Computed values

With ωB97X-D3(BJ), we obtain for IrCl3 + SiH2Cl2 → Ir(SiHCl2)Cl2 + HCl (silylation, gas phase) an Ir–Cl interatomic distance for the bond that reacts in the first reactant of 2.18 Å, a Mayer bond index for the Ir-Cl bond that reacts in the first reactant of 1.14, a Hirshfeld charge of Ir in the first reactant of 0.28 e, a d(H–Si) of the reacting bond in the second reactant of 1.47 Å and a Mayer bond index for the H-Si bond that reacts in the second reactant of 0.94.